Computed values

formula & system & method & remark & integrated spin density summed over all B sites [electrons] & integrated spin density summed over all N sites [electrons] \\
\hline
hexagonal BN & N_B center, at the measured lattice, charge -1, spin 1/2, about Cs symmetry & r2SCAN on HSE06 geometries & a lower, rearranged state exists & 0.17 & 0.83 \\